Crystal, Space group, System, Functional, Average distance from each atom to its closest neighbor [angstrom], Slab thickness between the outermost nuclei [angstrom], Shortest interatomic distance [angstrom]
VPd(100), Pnma, t_film = 13.8 Å, r²SCAN, 2.645, 12.56, 2.615
CdHg4Se2Te3(11-20), R3m, t_film = 4.5 Å, r²SCAN, 2.684, 3.005, 2.593
MnB, Cmcm, "(001) surface, 4.4 Å film", r²SCAN, 1.961, 2.974, 1.766
MgLaNO(100), Pca21, t_film = 8.5 Å, HSE06, 2.082, 7.030, 1.900